Experimentally, IrPSe (P213) has a density of 10.3 g/cm³ (pyrite type, 298 K, ordered, X-ray density).
Task: estimate the r2SCAN result for IrPSe in No. 198.
Answer: D$_{calc}$ 10.14 g/cm3, signed distance to the hull of all other phases (positive above) 18 meV per atom and E$_{coh}$ per atom 5.08 eV/atom

Task: estimate the r2SCAN result for Ni$_{2}$HfGe in No. 63.
Answer: D$_{calc}$ 10.93 g/cm3, signed distance to the hull of all other phases (positive above) 69 meV per atom, E$_{coh}$ per atom 5.47 eV/atom and electronic density of states at the Fermi level N(E$_{F}$) 0.58 per eV per atom

Task: estimate the r2SCAN result for Fe$_{7}$GaAl$_{4}$ in No. 164.
Answer: D$_{calc}$ 6.27 g/cm3, signed distance to the hull of all other phases (positive above) 48 meV per atom, E$_{coh}$ per atom 4.33 eV/atom and electronic density of states at the Fermi level N(E$_{F}$) 0.66 per eV per atom

Task: estimate the r2SCAN result for CaTi$_{7}$Co$_{16}$Ge$_{8}$ in No. 225.
Answer: D$_{calc}$ 7.92 g/cm3, signed distance to the hull of all other phases (positive above) 64 meV per atom, E$_{coh}$ per atom 4.85 eV/atom and electronic density of states at the Fermi level N(E$_{F}$) 0.22 per eV per atom

Task: estimate the r2SCAN result for ErTa$_{2}$N$_{4}$ in No. 63.
Answer: D$_{calc}$ 12.05 g/cm3, signed distance to the hull of all other phases (positive above) -84 meV per atom and electronic density of states at the Fermi level N(E$_{F}$) 0.15 per eV per atom

Q: What does r2SCAN give for Cu2CdO4 in I41/a?
A: The D$_{calc}$ is 6.76 g/cm3, the signed distance to the hull of all other phases (positive above) is -65 meV per atom and the E$_{coh}$ per atom is 3.76 eV/atom.

Q: What does r2SCAN give for La$_{3}$Ir$_{2}$O$_{10}$ in No. 12?
A: The D$_{calc}$ is 8.08 g/cm3 and the E$_{coh}$ per atom is 5.95 eV/atom.

In experiments on TiNi (phase not stated), the density is 6.45 g/cm³ (near-equiatomic alloy).
Q: What does r2SCAN give for nickel titanium (TiNi) in No. 65 (without spin polarization)?
A: The D$_{calc}$ is 6.64 g/cm3, the E$_{coh}$ per atom is 5.02 eV/atom and the electronic density of states at the Fermi level N(E$_{F}$) is 1.07 per eV per atom.